Calculated properties

Interstitial Be at the Sb core of the 90° Shockley partial in GaSb (F-43m) (Burgers vector 1/6⟨112⟩, line along ⟨110⟩, glide plane (111), core structure: glide set, with the double-period reconstruction, one defect per 17.3 Å of line) was studied in DFT (r2SCAN) (remark: this method missed its lab check in Si; the core shifts or is rebuilt, so it depends on the defects' spacing; includes the potential of a charged line, which depends on the cell), where its segregation energy to the dislocation with E$_F$ at VBM + 0.07 eV, sign chosen so that positive means attraction equals 1.04 eV and its segregation energy to the dislocation with E$_F$ at VBM + 0.35 eV, sign chosen so that positive means attraction equals 1.60 eV. S on Sb's site at the Al core of the 30° Shockley partial in AlSb (F-43m) (Burgers vector 1/6⟨112⟩, line along ⟨110⟩, glide plane (111), core structure: glide set, with its core atoms paired along the line, one defect per 17.5 Å of line) was studied in DFT (r2SCAN) (remark: this method missed its lab check in Si; includes the potential of a charged line, which depends on the cell), where its segregation energy to the dislocation with E$_F$ at VBM + 0.14 eV, sign chosen so that positive means attraction equals 0.60 eV and its segregation energy to the dislocation with E$_F$ at VBM + 1 eV, sign chosen so that positive means attraction equals 0.60 eV. Within HSE06 on r²SCAN geometries, the P vacancy at the P core of the 90° Shockley partial in InP (F-43m) (Burgers vector 1/6⟨112⟩, line along ⟨110⟩, glide plane (111), core structure: glide set, with the double-period reconstruction, one defect per 16.7 Å of line) (remark: the same calculation in r2SCAN missed its lab check in Si; includes the potential of a charged line, which depends on the cell; a neighbour fills the vacancy at the core or in the bulk) is found to have a segregation energy to the dislocation with E$_F$ at VBM + 0.55 eV, sign chosen so that positive means attraction of 1.17 eV and a segregation energy to the dislocation with E$_F$ at VBM + 1.35 eV, sign chosen so that positive means attraction of 2.27 eV. Si on P's site at the Ga core of the 30° Shockley partial in gallium phosphide (F-43m) (Burgers vector 1/6⟨112⟩, line along ⟨110⟩, glide plane (111), core structure: glide set, with its core atoms paired along the line, one defect per 15.4 Å of line) was studied in DFT (r2SCAN) (remark: this method missed its lab check in Si; includes the potential of a charged line, which depends on the cell), where its segregation energy to the dislocation with E$_F$ at VBM + 0.42 eV, sign chosen so that positive means attraction equals 0.74 eV and its segregation energy to the dislocation with E$_F$ at VBM + 1.47 eV, sign chosen so that positive means attraction equals 0.14 eV. Within HSE06 on r²SCAN geometries, Ir on Si's site at the Lomer edge dislocation in silicon (Fd-3m) (Burgers vector 1/2⟨110⟩, line along ⟨110⟩, glide plane (001), core structure: 5/7 ring, one defect per 15.4 Å of line) (remark: the same calculation in r2SCAN missed its lab check; may be much too strong, as the cell's other dislocations add to the shear; the crystal between the cell's cores is strongly sheared) is found to have a defect–dislocation interaction energy at E$_F$ = E$_g$/2 above the VBM, attraction counted as positive, charge -1 at the core and +1 in bulk of 0.82 eV, a binding energy to the dislocation in charge state +1 (positive = attractive) of 0.35 eV, a binding energy to the dislocation in charge state 0 (positive = attractive) of 0.61 eV and a binding energy to the dislocation in charge state -1 (positive = attractive) of 1.20 eV. Ti on C's site at the Lomer edge dislocation in C (Fd-3m) (Burgers vector 1/2⟨110⟩, line along ⟨110⟩, glide plane (001), core structure: 5/7 ring, one defect per 10.1 Å of line) was studied in DFT (r2SCAN) (remark: this method missed its lab check in Si; the crystal between the cell's cores is strongly sheared), where its binding energy to the dislocation in charge state 0 (positive = attractive) equals 6.96 eV and its binding energy to the dislocation in charge state -1 (positive = attractive) equals 8.32 eV. Within HSE06 on r²SCAN geometries, Co on Ga's site at the threading edge (a-type) dislocation in GaN (P63mc) (Burgers vector 1/3⟨11-20⟩, line along [0001], glide plane (1-100), core structure: 8 ring, one defect per 10.4 Å of line) (remark: the same calculation in r2SCAN missed its lab check in Si; the clean core has a lower form, which was corrected for) is found to have a binding energy to the dislocation in charge state -1 (positive = attractive) of 0.89 eV and a binding energy to the dislocation in charge state 0 (positive = attractive) of 0.92 eV. Interstitial B at the C core of the basal 90° Shockley partial in silicon carbide (P6$_3$mc) (4H polytype, Burgers vector 1/3⟨1-100⟩, line along ⟨11-20⟩, glide plane (0001), core structure: glide set, with the single-period reconstruction, one defect per 12.3 Å of line) was studied in dielectric-dependent r²SCAN hybrid on r²SCAN geometries (remark: the same calculation in r2SCAN missed its lab check in Si; the clean core has a lower form, which was corrected for), where its defect–dislocation interaction energy at E$_F$ = E$_g$/2 above the VBM, attraction counted as positive, charge -1 at the core and +1 in bulk equals 5.32 eV. Within r²SCAN on PBEsol geometries, Ti on Nb's site at the 1/2⟨111⟩ edge dislocation in niobium (Im-3m) (1/2⟨111⟩(110) slip system, dislocation line along ⟨112⟩, one defect every 8.0 Å along the dislocation) (remark: this method missed its lab check in other metals) is found to have a binding energy to the dislocation (positive = attractive) of 0.27 eV. Within dielectric-dependent r²SCAN hybrid on r²SCAN geometries, Hg on Zn's site at the threading edge (a-type) dislocation in zinc oxide (P6$_3$mc) (Burgers vector 1/3⟨11-20⟩, line along [0001], glide plane (1-100), core structure: 8 ring, one defect per 10.4 Å of line) (remark: the same calculation in r2SCAN missed its lab check in Si) is found to have a binding energy to the dislocation in charge state 0 (positive = attractive) of 0.98 eV. Pd on Ge's site at the 30° Shockley partial in germanium (Fd-3m) (Burgers vector 1/6⟨112⟩, line along ⟨110⟩, glide plane (111), core structure: glide set, with its core atoms paired along the line, one defect per 16.1 Å of line) was studied in HSE06 on r²SCAN geometries (remark: the same calculation in r2SCAN missed its lab check in Si; an electronic state is unsure), where its defect–dislocation interaction energy at E$_F$ = E$_g$/2 above the VBM, attraction counted as positive, charge -1 at the core and 0 in bulk equals 1.22 eV, its binding energy to the dislocation in charge state 0 (positive = attractive) equals 1.15 eV and its binding energy to the dislocation in charge state -1 (positive = attractive) equals 1.27 eV. Within HSE06 on r²SCAN geometries, Na on Cd's site at the Te core of the 30° Shockley partial in cadmium telluride (F-43m) (b = (1/6)⟨112⟩, line along ⟨110⟩, gliding on (111), most stable core structure found, 18.5 Å of dislocation line per defect) (remark: the same calculation in r2SCAN missed its lab check in Si; the core shifts or is rebuilt, so it depends on the defects' spacing; includes the potential of a charged line, which depends on the cell) is found to have a defect–dislocation binding energy (>0 attractive), Fermi level 57% up the band gap, core charge +1, bulk charge -1 of 0.59 eV and a binding energy to the dislocation in charge state -1 (positive = attractive) of 0.03 eV. Within dielectric-dependent r²SCAN hybrid on r²SCAN geometries, interstitial Zn at the Al core of the 30° Shockley partial in aluminum arsenide (F-43m) (Burgers vector 1/6⟨112⟩, line along ⟨110⟩, glide plane (111), core structure: glide set, with its core atoms paired along the line, one defect per 16.1 Å of line) (remark: the same calculation in r2SCAN missed its lab check in Si; includes the potential of a charged line, which depends on the cell) is found to have a binding energy to the dislocation in charge state +2 (positive = attractive) of 1.10 eV. Within DFT-PBEsol, S on Pt's site at the 1/2⟨110⟩ 60° dislocation in platinum (Fm-3m) (1/2⟨110⟩(111) slip system, dislocation line along ⟨110⟩, one defect every 8.3 Å along the dislocation) (remark: the same calculation in r2SCAN missed its lab check in other metals) is found to have a binding energy to the dislocation (positive = attractive) of 1.12 eV. Within DFT (r2SCAN), Zn on Ga's site at the Ga core of the perfect 60° dislocation in gallium arsenide (F-43m) (Burgers vector 1/2⟨110⟩, line along ⟨110⟩, glide plane (111), core structure: glide set, with a 5/7 ring and a single period, one defect per 16.0 Å of line) (remark: this method missed its lab check in Si; includes the potential of a charged line, which depends on the cell) is found to have a binding energy to the dislocation in charge state -1 (positive = attractive) of 0.32 eV. Sn on Ag's site at the 1/2⟨110⟩ edge dislocation in silver (Fm-3m) (1/2⟨110⟩(111) slip system, dislocation line along ⟨112⟩, one defect every 9.9 Å along the dislocation) was studied in DFT-PBEsol (remark: the same calculation in r2SCAN missed its lab check), where its binding energy to the dislocation (positive = attractive) equals 0.15 eV.